First-principles data

* ditantalum carbide (Ta$_{2}$C) (P$\bar{3}$m1), interstitial antimony (Sb$_\text{i}$): PBEsol on r2SCAN geometries (remark: not checked against measurements; it pushes an atom of C off its site) solution energy (against bulk Sb) 8.00 eV
* wet H$_{3}$PO$_{4}$ etch of the Si-O bond of Si(OH)$_{3}$-OAl(OH)$_{3}$⁻ (Al-silicate cluster), with 3 extra explicit water molecules and 1 M etchant, via an associative route: ωB97M-V/SMD//B3LYP-D4 (remark: this method missed its lab check; includes the metal's uptake of water; the metal may hold too few waters; forms with a further bridge, which can be much lower, were left out) electronic energy of the first transition state relative to the separated reactants (Si-O forms) -55.6 kJ/mol, electronic energy of the first intermediate relative to the separated reactants (adduct) -57.7 kJ/mol
* beta-trisilicon tetranitride, hydrogen at the nitrogen position (H$_\text{N}$), 2c site of nitrogen on the threefold axis, q = -2, H relaxed to an off-site position resembling an interstitial adjacent to a vacancy, no scattering by free carriers, direction average: r2SCAN + T-matrix and Boltzmann transport (remark: this method missed its lab check on dopants that give free carriers; the defect's scattering is probably a little low; this method makes the pure crystal's conductivity far too high; a defect's relative effect may be much too large) threshold defect concentration (lowering the lattice thermal conductivity at 300 K by 10%) 6.7e+18 cm⁻³, threshold defect concentration (lowering the lattice thermal conductivity at 300 K by 50%) 8.8e+19 cm⁻³
* gaseous CoCp(NMe3)⁺, cation of: (cyclopentadienyl)(trimethylamine)cobalt: ωB97M-V//ωB97X-D3(BJ) ground-state spin multiplicity 4
* divanadium nitride (V$_{2}$N) (P$\bar{3}$1m), iridium diffusion via vacancies, on the V sublattice, in a pair with one V vacancy: RPBE on r2SCAN geometries (remark: the same calculation in r2SCAN missed its lab check) activation energy of diffusion at a fixed vacancy concentration 2.06 eV
* DEA reaction e⁻ + Ta(C2H3)Cl$_{4}$ → C$_{2}$H$_{3}$⁻ + TaCl$_{4}$ for the isolated molecule: CCSD(T)//ωB97X-D3(BJ) (remark: not checked against measurements) thermochemical threshold energy at 0 K 2.07 eV
* the third transition state in the aqueous cleavage of the Zr-O bond of Zr(OH)3-OZr(OH)3 (a cluster model of ZrO2) by H3PO4, 1 further explicit water, etchant at 1 mol/L, a path on which the metal first binds the new group; at this point: Zr-O forms: ωB97M-V/SMD//B3LYP-D4 Zr-O Wiberg bond order (bond to the leaving group) 0.51, intrinsic atomic orbital charge on the central Zr 1.81 e, intrinsic atomic orbital charge on the leaving O -0.79 e, Zr-O Wiberg bond order (forming bond) 0.06
* ZrO$_{2}$ (polar orthorhombic, No. 29) doped with Ca and Mo on 6.25% and 6.25% of the cation sites respectively, cell and ions relaxed to zero stress, single Zr$_{28}$Ca$_{2}$Mo$_{2}$O$_{64}$ SQS cell, single-domain state, 1 along the long axis, 3 along P measured from the fluorite phase: r²SCAN (remark: not checked against measurements) piezoelectric constant e33 -2.30 C/m², piezoelectric constant e31 -3.48 C/m², piezoelectric constant e32 -2.71 C/m², piezoelectric constant e15 -0.42 C/m², piezoelectric constant e24 0.78 C/m²
* non-crystalline In-Ga oxide of metal composition In:Ga = 1:5, O atom (bonded to 1 In and 2 Ga at 1.84 to 2.12 Å), sample 4, generated by quenching, no defect introduced: r²SCAN (remark: such values missed their lab check; a learned potential made the glass) quadrupole coupling C_Q of ¹⁷O 5.41 MHz, field-gradient asymmetry η 0.18
* trimolybdenum silicide (Mo$_{3}$Si) (Pm$\bar{3}$n), interstitial nitrogen diffusion, p(N$_{2}$) = 1 bar, dilute-solution approximation, compound formation neglected: PBEsol + harmonic transition-state theory on rescaled r2SCAN geometries and vibrations (remark: not checked against measurements) log10 of the permeability in atoms/(m s) (100 °C) -19.4, log10 of the permeability in atoms/(m s) (400 °C) -2.6, log10 of the permeability in atoms/(m s) (800 °C) 5.2
* SiO$_{2}$(10$\bar{1}$0) (α-quartz) hydroxylated with 7.6 vicinal silanols per nm², Ga atom (bonded to 3 C, and to O of the surface) of intact adsorbed GaMe3, adsorbate coverage of 0.76 per nm²: r2SCAN ΔSCF on r2SCAN+rVV10 geometries (remark: its lab check passed, but had no case like this; its calibration, in a metal, may not carry over) core-level Ga 2p3/2 binding energy (from the vacuum level of the adsorbate-free surface, calibrated to one measured line) 1122.03 eV
* In-Ga-Zn oxide (amorphous, 2:3:1 metal atomic ratio), O atom (neighbours In at 2.09 Å (which has 5 O), In at 2.09 Å (5 O), Ga at 2.09 Å (6 O)), pristine structure from quench run 4, 1 eV line broadening, absolute energy scale set by the measured peak of ZnO: r2SCAN with half a core hole (remark: such values missed their lab check; a learned potential made the glass) onset of the O K-edge absorption (where the cross-section reaches 0.25 Mb) 530.98 eV, centroid of the O K-edge absorption (over 528 to 548 eV) 538.37 eV, peak energy of the O K-edge absorption (1st of 4 peaks) 532.9 eV, peak energy of the O K-edge absorption (2nd of 4 peaks) 534.9 eV, peak energy of the O K-edge absorption (3rd of 4 peaks) 539.5 eV, peak energy of the O K-edge absorption (4th of 4 peaks) 545.2 eV